DFT results

- Al7P2As3Bi2 (space group R3m), under biaxial strain of +1.6% in the (0001) plane: hybrid DFT (HSE06) theoretical direct band gap 0.386 eV
- O3-NaTiO2 (space group R-3m): DFT (r2SCAN) mean atomic volume 10.4 A^3/atom
- Ag4SnBi (space group F-43m): hybrid DFT (HSE06) theoretical Eg 0.00 eV
- NiCr2TiSe6 (space group R3): DFT (r2SCAN) net magnetization 0.40 μB per atom